First-principles data

Within HSE06 hybrid DFT, a S–Zr defect pair (S_N–Zr_Al) in AlN (aluminum nitride) (charge -1, spin 1/2, about C1 symmetry, nucleus: Al with 3 N at 1.85 to 1.87 Å and 1 S at 2.18 Å, 3.76 Å from the atom with the most spin) (remark: the ground state is unsure) is found to have a ²⁷Al quadrupolar coupling constant of 8.43 MHz, an asymmetry parameter η of 0.38, a spin density integrated over the atom's Voronoi cell of 0.018 electrons, a site-projected net spin of s character (PAW sphere) of 0.004 electrons, a PAW-sphere p spin population of the atom of 0.006 electrons and an atomic d spin population ρd (PAW sphere) of 0.001 electrons.